DFT results

* triclinic Ni8SrBa7F32 (P1, triclinic): r2SCAN+U shear modulus 30 GPa, Young's modulus 78 GPa